First-principles data

When Mg4RbP2As (P4/mmm) is calculated with r²SCAN, the volume is 25.0 Å³ per atom. We ran r²SCAN+rVV10 on ZnCoSr2O2Se2 (P3m1) (-1% axial strain in the [11-20] direction) (remark: not the ground state) and found that its calculated band gap is 0.96 eV. We ran revTPSS on PtPdCr6N2 (Fm-3m) and found that its volume is 11.0 Å³ per atom. We ran r²SCAN on AlNaPH (P63mc) and found that its calculated smallest direct gap is 3.357 eV. We ran RPA@r²SCAN on AgGaSnO4 (I-4) and found that its energy of formation is -1.40 eV per atom. When PbIn2CaBr6 (R3) (+1.5% axial strain in the [0001] direction) is calculated with r²SCAN+SOC, the volume is 37.1 Å³ per atom. We ran AM05 on Al2Si2S5O (Cm) (remark: doubtful) and found that its mean electron mass is 0.59 electron masses. When Nb3CN2 (Amm2) is calculated with PET-OMat-S (machine-learned potential), the volume is 11.9 Å³ per atom. When Cs2Fr3HBr4 (C2/m) is calculated with r²SCAN, the mean distance from Fr to its 6 nearest neighbours is 3.653 Å and the mean distance from Cs to its 6 nearest neighbours is 3.622 Å. When TaSi2C3 (P63mc) is calculated with MS-PBEl, the volume is 11.7 Å³ per atom. When ZnRh3Y2 (R-3m) is calculated with GGA-PBEsol, the volume is 17.2 Å³ per atom. We ran HSE on Nb2Hf2CN (Cmmm) and found that its energy of formation is -0.86 eV per atom.